When Na6PBi in No. 166 (+2.4% biaxial strain in the (0001) plane) is calculated with HSE, the calculated band gap is 0.40 eV.
When TaMo2CuAl7 in No. 8 is calculated with GGA-PBE, the calculated band gap is 0.00 eV.